{"formula": "(-111) crystal plane of beta-phase ZrF4, as a surface", "case": "reaction Zr(C2H5)4* → Zr vacancy + Zr(C2H5)4(g) at a top Zr atom (originally bonded to 6 F), 1.80 nm^2 surface supercell", "xc": "r²SCAN+rVV10", "remark": "not checked against measurements", "desorption energy of the etch product [eV]": 1.55}
{"formula": "pristine bixbyite Y2O3(111) surface", "case": "reaction YCl3(NH3)2* + 3 H* (on O) → Y vacancy holding 3 H + YCl3(NH3)2(g) at a top Y atom (originally bonded to 5 O), 1.94 nm^2 surface supercell", "xc": "ωB97M-V//r²SCAN+rVV10", "remark": "not checked against measurements; a state may be metastable", "desorption energy of the etch product [eV]": 6.22}
{"formula": "chlorinated (-111)-oriented slab of monoclinic HfO2 with 9.2 × 10¹⁴ chlorine atoms per cm²", "case": "reaction Hf(OH)* + 3 Cl* → Hf vacancy + HfCl3(OH)(g) at a top Hf atom (originally bonded to 4 O and 3 Cl), 1.31 nm^2 surface supercell", "xc": "rev-vdW-DF2//r²SCAN+rVV10", "remark": "not checked against measurements; a state may be metastable; includes the strain of a crowded layer; may include a rearrangement of the surface", "desorption energy of the etch product [eV]": 2.05}
{"formula": "(001)-oriented SnF4 surface", "case": "reaction SnBr* + 3 F* → Sn vacancy + SnF3Br(g) at a top Sn atom (originally bonded to 6 F), 1.65 nm^2 surface supercell", "xc": "rev-vdW-DF2//r²SCAN+rVV10", "remark": "not checked against measurements", "desorption energy of the etch product [eV]": 3.19}